Calculated properties

amorphous InGaZnO4 generated with a cooling rate of 3 K/ps, Ga atom (bonded to 4 O; 2.90 Å from the defect) at an O vacancy holding one H (charge -1; as H on metal; the missing O was bonded to 2 In, 1 Ga and 1 Zn; nearest metals Zn at 1.7 Å, Ga at 1.7 Å, In at 2.0 Å, In at 2.3 Å and Zn at 3.2 Å) by HSE06 on r2SCAN geometries (remark: such values missed their lab check; a learned potential made the glass; it may ionize in a larger cell; metals trap two of the electrons, and in HSE06 such forms are almost never as stable as charge +1) => ⁷¹Ga quadrupole coupling constant (C_Q) -19.3 MHz
Ga2O3 (amorphous), Ga atom (bonded to 5 O; 2.92 Å from the defect) at interstitial H (charge +1; as a hydroxyl; nearest metals Ga at 2.3 Å, Ga at 2.6 Å, Ga at 2.7 Å, Ga at 2.8 Å and Ga at 2.9 Å) by DFT-r2SCAN (remark: such values missed their lab check; a learned potential made the glass; includes a lasting rearrangement of the glass) => ⁷¹Ga quadrupole coupling constant (C_Q) 19.4 MHz, quadrupolar asymmetry parameter ηQ 0.86